## cubic BaPtSn3 (Pm-3m)
DFT-r2SCAN results
density: 7.43 g/cm³
energy above competing phases: 511 meV/atom
cohesive energy: 3.72 eV/atom
states at Fermi level: 0.61 per eV per atom